First-principles data

mBJ run on magnesium cadmium telluride MgCd2Te3 (space group Imm2) finished: calculated widest gap near the Fermi level = 2.302 eV, calculated gap between filled and empty levels = 2.302 eV
DFT-PBEsol run on (100) theta-Al2O3 surface, 5.8 Å film finished: ionization energy = 7.04 eV